formula; space group; functional; density of electronic states g(E) within roughly 0.2 eV on either side of the Fermi level [states/eV per atom]
Sc2ZrN3; Immm; hybrid DFT (HSE06); 0.157